With DFT-HSE06, we obtain for SrSnF6 (space group Fm-3m, no. 225) (remark: without LO-TO splitting) a top optical phonon of 617 cm-1.

With DFT (LDA), we obtain for CaSc2O4 (space group P21/m) a mean electron mass of 1.27 m_e.

Calculations on SrCu2O3 (space group Cmmm, no. 65) (at 10 GPa) with DFT-HSE06 yield a density of states within about 0.4 eV of the Fermi level of 0.228 states/eV per atom.

Calculations on ZrMoN2 (space group P312, no. 149) (on the lattice of TiMoN2) with DFT-r2SCAN yield a phonon-limited resistivity at 300 K of 85.7 μΩ cm.

Calculations on Co3NiCu2Sn2 (space group Fmmm, no. 69) with DFT-r2SCAN (remark: doubtful: it relaxed to a cell whose proportions differ from the given one's by over 8%) yield a net moment of 0.56 μB/atom.

Calculations on K2NiBr5 (space group I4mm, no. 107) with SevenNet-l3i5 (machine-learned potential) yield a bulk modulus of 12 GPa.

With PBEsol+DMFT, we obtain for MnP-type NiSi (space group Pnma) a largest lasting moment of a d shell in the paramagnet of 0.025 μB, a largest instantaneous moment of a d shell of 0.973 μB and a mass enhancement of the quasiparticles of 1.105.

Calculations on CsK3Cl4 (space group Cmmm, no. 65) (+1.5% biaxial strain in the (010) plane) with DFT-r2SCAN yield a volume of 35.1 Å³/atom.